- AuSc3 [Pnma]: r2SCAN meta-GGA average Bader volume per Sc atom 14.6 Å3, average Bader volume per Au atom 39.7 Å3
- Ca2RuO4 [Pbca]: r2SCAN meta-GGA average Bader volume per Ca atom 11.9 Å3, average Bader volume per Ru atom 10.7 Å3, average Bader volume per O atom 13.7 Å3
- ScCuSe2 [P2/m]: r2SCAN meta-GGA average Bader volume per Cu atom 13.9 Å3, average Bader volume per Sc atom 10.8 Å3, average Bader volume per Se atom 29.3 Å3
- NbHfCAs [P63mc]: r2SCAN meta-GGA average Bader volume per Hf atom 12.4 Å3, average Bader volume per Nb atom 12.8 Å3, average Bader volume per C atom 13.3 Å3, average Bader volume per As atom 21.5 Å3
- Ga2InPd2 [P-3m1]: r2SCAN meta-GGA average Bader volume per Pd atom 19.2 Å3, average Bader volume per In atom 17.7 Å3, average Bader volume per Ga atom 16.4 Å3
- WBa3P4 [Pbca]: r2SCAN+rVV10 average Bader volume per Ba atom 29.7 Å3, average Bader volume per W atom 17.8 Å3, average Bader volume per P atom 37.0 Å3
- CaC2 [R-3m]: r2SCAN meta-GGA average Bader volume per Ca atom 13.3 Å3, average Bader volume per C atom 18.7 Å3
- InCaSe2 [P4/mmm]: r2SCAN+rVV10 average Bader volume per Ca atom 13.7 Å3, average Bader volume per In atom 21.2 Å3, average Bader volume per Se atom 33.4 Å3
- orthorhombic MgKCl3: r2SCAN meta-GGA average Bader volume per K atom 20.9 Å3, average Bader volume per Mg atom 5.5 Å3, average Bader volume per Cl atom 31.3 Å3
- Al4Pd3Ca2Si [P-4m2]: r2SCAN meta-GGA average Bader volume per Ca atom 13.9 Å3, average Bader volume per Pd atom 31.1 Å3, average Bader volume per Al atom 10.0 Å3, average Bader volume per Si atom 26.2 Å3
- Te [C2/m]: r2SCAN+rVV10 average Bader volume per Te atom 32.0 Å3
- ScSnSe3 [Cmc21]: r2SCAN+rVV10 average Bader volume per Sc atom 10.9 Å3, average Bader volume per Sn atom 20.1 Å3, average Bader volume per Se atom 32.7 Å3
- MnC6O2N6H8 [C2/m]: r2SCAN+rVV10 average Bader volume per Mn atom 9.7 Å3, average Bader volume per C atom 8.4 Å3, average Bader volume per O atom 15.0 Å3, average Bader volume per N atom 19.3 Å3, average Bader volume per H atom 5.6 Å3
- Ag2GeO3 [Cmc21]: r2SCAN meta-GGA average Bader volume per Ag atom 18.4 Å3, average Bader volume per Ge atom 7.8 Å3, average Bader volume per O atom 13.6 Å3
- CaYRh4 [F-43m]: r2SCAN meta-GGA average Bader volume per Ca atom 12.3 Å3, average Bader volume per Y atom 14.9 Å3, average Bader volume per Rh atom 19.5 Å3
- SnLiS2 [R-3m]: r2SCAN meta-GGA average Bader volume per Li atom 3.8 Å3, average Bader volume per Sn atom 17.4 Å3, average Bader volume per S atom 28.3 Å3
- Ga4Cu3MnY2 [P-4m2]: r2SCAN meta-GGA average Bader volume per Y atom 16.0 Å3, average Bader volume per Mn atom 15.1 Å3, average Bader volume per Cu atom 16.9 Å3, average Bader volume per Ga atom 18.5 Å3
- TiAl2Sr3O9 [P-3m1]: r2SCAN meta-GGA average Bader volume per Sr atom 14.9 Å3, average Bader volume per Al atom 3.1 Å3, average Bader volume per Ti atom 6.6 Å3, average Bader volume per O atom 12.4 Å3
- Sc2Rh2In [Immm]: r2SCAN meta-GGA average Bader volume per Sc atom 11.4 Å3, average Bader volume per Rh atom 24.5 Å3, average Bader volume per In atom 21.3 Å3
- C16H13N3O6S [P-1]: r2SCAN+rVV10 average Bader volume per C atom 9.4 Å3, average Bader volume per H atom 5.8 Å3, average Bader volume per O atom 17.7 Å3, average Bader volume per N atom 10.5 Å3, average Bader volume per S atom 5.6 Å3
- UCaRa2O6 [C2/m]: r2SCAN meta-GGA average Bader volume per Ra atom 27.1 Å3, average Bader volume per Ca atom 11.4 Å3, average Bader volume per U atom 13.8 Å3, average Bader volume per O atom 15.0 Å3
- In7Pd2Y [I4/mmm]: r2SCAN meta-GGA average Bader volume per Y atom 16.9 Å3, average Bader volume per Pd atom 21.8 Å3, average Bader volume per In atom 23.9 Å3
- NbSn6OF15 [Cc]: r2SCAN meta-GGA average Bader volume per Sn atom 24.6 Å3, average Bader volume per Nb atom 8.9 Å3, average Bader volume per O atom 16.4 Å3, average Bader volume per F atom 15.5 Å3
- TiLa2BaO5 [Immm]: r2SCAN+U average Bader volume per Ba atom 26.6 Å3, average Bader volume per La atom 19.4 Å3, average Bader volume per Ti atom 7.7 Å3, average Bader volume per O atom 13.6 Å3